When the Ba_Hf-Cu_i associate in baddeleyite-type HfO2 (charge 0, spin 1/2, about C1 symmetry, nucleus: Ba with 7 O at 2.35 to 2.62 Å, part of the defect, 3.13 Å from the atom with the most spin) is calculated with hybrid DFT (HSE06) (remark: the isotropic part lacks core polarization), the principal ¹³⁷Ba hyperfine value (smallest in size) is -2.96 MHz, the principal ¹³⁷Ba hyperfine value (middle in size) is -3.55 MHz and the principal ¹³⁷Ba hyperfine value (largest in size) is -4.00 MHz.